Computed values

- low-density amorphous InGaZnO4 (5.53 g/cm³), In atom (with a share of the trapped electrons; neighbours O at 2.15, 2.15, 2.27 and 2.45 Å; nearest metal In at 2.97 Å; 3.25 Å from the defect) at interstitial H (charge -1; as a hydroxyl; nearest metals Ga at 2.4 Å, In at 2.6 Å, In at 2.7 Å, Ga at 2.7 Å and Ga at 2.9 Å): DFT (r2SCAN) (remark: a learned potential made the glass; metals trap two of the electrons, and in HSE06 such forms are almost never as stable as charge +1) increase in s-electron count within the atomic sphere relative to the same atom without the defect 0.17